DFT results

BNbO4 (space group F-43m, cubic)
functional: HSE06
remark: doubtful
directionally averaged hole effective mass (harmonic mean): 2.002 m₀

CaAg2SnS4 (space group I-42m)
functional: PBEsol
remark: doubtful
directionally averaged hole effective mass (harmonic mean): 0.712 m₀

ordered Hf0.5ZrTi0.5S3O (space group C2, monoclinic)
functional: SCAN
directionally averaged hole effective mass (harmonic mean): 0.840 m₀

ordered Cs0.5K0.5Te0.5Se0.5 (space group P3m1, trigonal)
functional: SCAN
directionally averaged hole effective mass (harmonic mean): 1.887 m₀

Zr2Pt2GaSb (space group I-42d)
functional: r2SCAN
directionally averaged hole effective mass (harmonic mean): 0.524 m₀

MgGaAlSe2TeS (space group P1)
functional: PBEsol
remark: doubtful
directionally averaged hole effective mass (harmonic mean): 1.036 m₀

YSI (space group Pmmn)
functional: LDA
remark: doubtful
directionally averaged hole effective mass (harmonic mean): 0.519 m₀

MnNa2H6 (space group Fm-3m, cubic)
functional: LDA (VWN)
directionally averaged hole effective mass (harmonic mean): 0.948 m₀
largest atomic spin magnetic moment: 2.842 μ_B